| Compound | Space group | Case | Method | Remark | Lattice relaxation energy in charge state 0, starting from the relaxed structure of charge state -1 [eV] | Dimensionless Huang–Rhys coupling constant S for the defect relaxing in charge state 0 from its charge -1 geometry | Effective vibrational energy ħΩ of the charge 0 state along the 0/-1 configuration coordinate [meV] | Lattice relaxation energy in charge state -1, starting from the relaxed structure of charge state 0 [eV] | Dimensionless Huang–Rhys coupling constant S for the defect relaxing in charge state -1 from its charge 0 geometry | Effective vibrational energy ħΩ of the charge -1 state along the 0/-1 configuration coordinate [meV] |
|---|---|---|---|---|---|---|---|---|---|---|
| 4H-SiC | P63mc | P on Si's site next to a vacancy of C, on the hexagonal site of Si and the quasi-cubic site of C, net spin 1 μB at charge 0 and 0 μB at charge -1 | r2SCAN meta-GGA | such values missed their lab check | 0.51 | 16 | 27 | 0.53 | 13 | 37 |